Computed values

crystal, space group, case, theory, remark, result, measured
Cu3Sn, P63/mmc, -, DFT-PBEsol, -, density of states within about 0.2 eV of the Fermi energy 0.269 states/eV per atom, -
2H-tungsten disulfide, -, -, hybrid DFT (HSE06), -, computed largest energy gap near the Fermi level 1.578 eV; computed energy gap between occupied and unoccupied states 1.578 eV, "band gap 1.3 eV (2H, indirect)"
ordered HgTe0.25S0.75, P-43m, "Cl atom occupying a Te lattice site (Cl_Te), 1/4 substitution", DFT (LDA), -, computed energy gap between occupied and unoccupied states 0.000 eV, -
orthorhombic MnCoSi, -, "(100) surface plane, t_film = 11.4 Å", DFT-PBE, -, γ_surf 2.2 J/m², -
ordered Cd0.5Zn0.5O, -, "(11-20)-oriented film, slab thickness of about 8 Å, surface indexed in the ordered cell", DFT (LDA), -, computed band-gap energy 0.7 eV, -
TaWS3Se, P3m1, "Sb substituting for Se, 1 in 4", PET-OMAD-S (machine-learned potential), doubtful: it includes the strain energy of another functional's geometry, ΔE_sub 1.6 eV, -
HfTiMo2Si4, Pmm2, "Ge substituting for Si (next to 2 Hf, 3 Mo, 6 Si and 1 Ti), 6.25% Ge", rVV10, -, density of states within about 0.4 eV of the Fermi energy 0.617 states/eV per atom, -
ordered In0.5Al1.5O3, R3, -, MACE-MPA-0+D3(BJ) (machine-learned potential), -, G_VRH 114.8 GPa; VRH-averaged elastic modulus E 291.8 GPa; elastic stiffness coefficient c11 401.4 GPa; elastic stiffness coefficient c12 160.9 GPa; elastic stiffness coefficient c13 113.1 GPa; elastic stiffness coefficient c33 344.7 GPa, -
In3P2Sb, Imm2, -, DFT-PBE, -, formation energy -0.2 eV/atom, -
niobium tetratelluride, P4/mcc, -, DFT-PBEsol, -, theoretical density 7.073 g cm⁻³; average nearest-neighbor distance 2.862 angstrom; cell length a 6.465 angstrom; cell length c 6.779 angstrom; average distance d_avg from Nb to the 8 nearest atoms 2.862 angstrom, "a = 6.499, c = 6.837 Å (subcell of incommensurately modulated structure)"
Ru3HgC, R-3m, -, DFT-PBE, -, largest on-site spin moment 0.083 Bohr magnetons, -
rock-salt barium sulfide, -, "neutral interstitial Li atom (Li_i), 32-atom supercell, Ba-rich conditions", DFT-PBE, -, formation enthalpy 0.5 eV, -
Ta2NbP3, P-62m, "(10-10) surface plane, t_film = 9.9 Å", DFT-PBEsol, -, γ_surf 2.8 J/m², -
Zn2SSe, R3m, "neutral Zn-on-S antisite, 28-atom cell, from the pure elements", DFT-PBE, -, formation enthalpy 4.5 eV, -
Fe3Co, Cmmm, "(010) surface plane, t_film = 7.9 Å", MACE-MPA-0 (machine-learned potential), -, γ_surf 2.4 J/m², -
GeSiCSn, P3m1, -, rev-vdW-DF2, doubtful: it includes the strain energy of another functional's geometry, formation energy 0.5 eV/atom, -
ordered AlP0.75As0.25, P-4m2, "Ge atom occupying a P lattice site (Ge_P) (site 2 of 2), +1.5% (001) epitaxial strain, dopant fraction 1/12", DFT-PBE, -, computed largest energy gap near the Fermi level 1.136 eV; computed energy gap between occupied and unoccupied states 0.000 eV, -
Sn2SiGe3, Cmc21, -, DFT-PBE, -, average volume per atom 27 A^3/atom, -
perovskite KNiF3, Pm-3m, -, DFT (LDA), -, largest on-site spin moment 1.470 Bohr magnetons, "ordered moment 2.2 μB (perovskite, for Ni)"
Nb2VN3, Pmn21, "neutral Nb vacancy defect (Va_Nb) (site 1 of 2), 24-atom supercell, elemental reference states", DFT (r2SCAN), doubtful: it includes the strain energy of another functional's geometry, formation enthalpy 4.7 eV, -
Cd2ZnS3, Cmc21, "neutral Cd on the Zn site (Cd_Zn), 24-atom supercell, elemental reference states", DFT-PBE, -, formation enthalpy 0.4 eV, -
NbWS3Te, P3m1, "As atom occupying a S lattice site (As_S) (site 2 of 3), 1/12 substitution", revTPSS, doubtful: it includes the strain energy of another functional's geometry, ΔE_sub 1.6 eV, -
Ru, Fm-3m, "(001) surface, 5.6 Å film", DFT (r2SCAN), -, WF 4.9 eV, Ru (P63/mmc): work function 5.52 eV ((001) face)
NbNiAl2, I-4m2, "(100) surface plane, t_film = 7.6 Å", DFT (r2SCAN), -, WF 4.1 eV, -
HfSSe, P3m1, "nanosheet, 1-layer-thick film", HSE06@PBE, -, ionization energy 6.2 eV, -
aluminum vanadate, I-4m2, -, DFT-PBE, -, cell length a 3.710 angstrom; cell length c 9.175 angstrom; theoretical density 3.733 g cm⁻³; average nearest-neighbor distance 1.888 angstrom; minimum distance between any two atoms 1.884 angstrom, -
titanium orthosilicate, Cmmm, "(010) surface plane, t_film = 9.4 Å", DFT-PBEsol, -, ionization energy 7.4 eV, -
SnPS3, Pc, "neutral S on the P site (S_P) (site 2 of 2), 40-atom supercell, elemental reference states", MACE-MPA-0 (machine-learned potential), -, formation enthalpy 2.1 eV, -
ordered W0.25Mo0.75Te2, Pm, -, PBE+D3(BJ), -, cell length a 6.315 angstrom; lattice constant b 3.477 angstrom; cell length c 13.34 angstrom; theoretical density 8.481 g cm⁻³; average nearest-neighbor distance 2.734 angstrom; lattice angle β of the conventional cell 94.05 °, -
ordered PdSi0.5Ge0.5, Pmc21, "(010) surface plane, t_film = 6.2 Å", DFT (r2SCAN), -, average nearest-neighbor distance 2.433 angstrom; extent of the slab's atomic coordinates along the surface normal 4.954 angstrom; minimum distance between any two atoms 2.367 angstrom, -
zirconia, -, "(100)-oriented film, thickness of about 10 Å, with substitution of the outermost O by Se", DFT-PBE, -, ionization energy 5.7 eV, -
ordered PtS0.25Se0.75Te, P3m1, "neutral interstitial Cu atom (Cu_i), simulation box of 36 atoms", PBE+D3(BJ), -, density of states within about 0.4 eV of the Fermi energy 0.376 states/eV per atom, -